Simulation summary

Within OFR2, an Al_Ti× center in AlMg₂S₈Ti₃ [R-3m] (28 atoms per supercell, pure elements as reference) (remark: doubtful: it includes the strain energy of another functional's geometry) is found to have a defect formation enthalpy ΔHf of 0.8 eV. A Sc_Rh× center (site 1 of 3) in La₂P₃Rh₄Sc [P-4m2] (30 atoms per supercell, pure elements as reference) was studied in hybrid DFT (HSE06) (remark: doubtful: it includes the strain energy of another functional's geometry), where its defect formation enthalpy ΔHf equals 0.3 eV. A neutral Al vacancy (next to 6 Al, 2 Co, 2 Ir and 4 Ni) in IrCoNiAl3 [Amm2] (24-atom cell, from the pure elements) was studied in r2SCAN+rVV10 (remark: doubtful: it includes the strain energy of another functional's geometry), where its defect formation enthalpy ΔHf equals 3.1 eV. Within MACE-MPA-0 (machine-learned potential), a Va_Ta× center (site 3 of 4) in Nb₅Ta₈ [P-1] (26-atom simulation cell, Ta-rich chemical potentials) is found to have a defect formation enthalpy ΔHf of 2.8 eV. Within DFT (r2SCAN), a Va_Rb× center in Ca₂KRbSb₂ [P4mm] (24 atoms per supercell, pure elements as reference) is found to have a defect formation enthalpy ΔHf of 2.4 eV. Within hybrid DFT (HSE06), a Va_Te× center (site 2 of 2) in Rh₂Te [P31m] (27-atom simulation cell, Rh-rich chemical potentials) (remark: doubtful: it includes the strain energy of another functional's geometry) is found to have a defect formation enthalpy ΔHf of 3.5 eV. Within PET-OMat-S+D3(BJ) (machine-learned potential), a Va_Br× center in BrH₄P [P4/nmm] (48 atoms per supercell, pure elements as reference) is found to have a defect formation enthalpy ΔHf of 1.8 eV. Within DFT (r2SCAN), a Va_Al× center (site 4 of 5) in Al₅N₆Sc [P3m1] (48 atoms per supercell, pure elements as reference) is found to have a defect formation enthalpy ΔHf of 9.1 eV. Within SCAN+rVV10, an Oᵢ× center in N₄Ta₃V [P-6m2] (32 atoms per supercell, pure elements as reference) (remark: doubtful: it includes the strain energy of another functional's geometry) is found to have a defect formation enthalpy ΔHf of 4.6 eV. A neutral Pd-on-Sn antisite in Pd13Sn2 [P-1] (30-atom cell, Pd-rich) was studied in r2SCAN+D3(BJ)-ATM (remark: doubtful: it includes the strain energy of another functional's geometry), where its defect formation enthalpy ΔHf equals 0.0 eV. Within r2SCAN+D3(BJ), a neutral F vacancy (site 2 of 3) in PtInF6 [P-1] (32-atom cell, from the pure elements) is found to have a defect formation enthalpy ΔHf of 2.4 eV. Within DFT-PBEsol, a Pᵢ× center in Al₃As₂P [I-4m2] (30 atoms per supercell, pure elements as reference) (remark: doubtful) is found to have a defect formation enthalpy ΔHf of 3.0 eV. Within DFT-PBEsol, a Va_Zn× center (site 2 of 7) in S₆SeZn₇ [R3m] (42 atoms per supercell, pure elements as reference) is found to have a defect formation enthalpy ΔHf of 3.9 eV. Within DFT-PBEsol, a Va_N× center (site 3 of 3) in GaInN₃Sc [C2] (36 atoms per supercell, pure elements as reference) is found to have a defect formation enthalpy ΔHf of 2.6 eV. Within TM, an Oᵢ× center in AlGa₂InO₆ [R-3] (40 atoms per supercell, pure elements as reference) (remark: doubtful: it includes the strain energy of another functional's geometry) is found to have a defect formation enthalpy ΔHf of 1.6 eV. A Sᵢ× center in S₂Se₂SnZr [Cm] (24 atoms per supercell, pure elements as reference) was studied in DFT (r2SCAN), where its defect formation enthalpy ΔHf equals 0.4 eV. Within r2SCAN+D4, a Se_Te× center in Hg₃SSeTe [Imm2] (30 atoms per supercell, pure elements as reference) is found to have a defect formation enthalpy ΔHf of -0.2 eV. Within vdW-DF2, a Ge_Si× center in Ge₆SiSn [Amm2] (32 atoms per supercell, pure elements as reference) (remark: doubtful: it includes the strain energy of another functional's geometry) is found to have a defect formation enthalpy ΔHf of 0.1 eV. Within PET-OMat-S+D3(BJ) (machine-learned potential), a neutral S vacancy (next to 2 Hf and 1 Zr) in Hf3ZrS2Se6 [Cm] (36-atom cell, from the pure elements) is found to have a defect formation enthalpy ΔHf of 3.4 eV. Within DFT-PBEsol, a Va_Rb× center in F₆Rb₂Tc [P-3m1] (27 atoms per supercell, pure elements as reference) is found to have a defect formation enthalpy ΔHf of 3.2 eV. Within DFT-PBEsol, a Va_Y× center in Ir₃PtSi₄Y₂ [P-4m2] (30 atoms per supercell, pure elements as reference) is found to have a defect formation enthalpy ΔHf of 4.6 eV. A Va_Nb× center (site 1 of 2) in C₃NNb₆ [R3] (40 atoms per supercell, pure elements as reference) was studied in MS-PBEl (remark: doubtful: it includes the strain energy of another functional's geometry), where its defect formation enthalpy ΔHf equals 4.3 eV. Within MACE-MPA-0+D3(BJ) (machine-learned potential), a Va_Ga× center (site 2 of 2) in Ga₂In₂STe₅ [Cm] (30 atoms per supercell, pure elements as reference) is found to have a defect formation enthalpy ΔHf of 1.6 eV. A Va_C× center in CN₂Ti₂V [I4/mmm] (30 atoms per supercell, pure elements as reference) was studied in DFT (r2SCAN), where its defect formation enthalpy ΔHf equals 0.3 eV.